Computed values

Li₂P₃ [C2/m, monoclinic]
functional: DFT (r2SCAN)
mean Bader basin volume V_Bader of Li: 3.8 Å^3
mean Bader basin volume V_Bader of P: 26.3 Å^3

CsLiFeS₂ [Cmme, orthorhombic]
functional: DFT (r2SCAN)
hole eff. mass (a direction): 3.5 m_0